Simulation summary

Within PET-OMat-S (machine-learned potential), MoWO6 (P4mm) is found to have a volume per atom of 14.3 A^3/atom.
The (110) facet of cubic CoCu2 (Fm-3m, no. 225) (7.8 Å thick) was studied in PBEsol, where its workfunction equals 4.02 eV.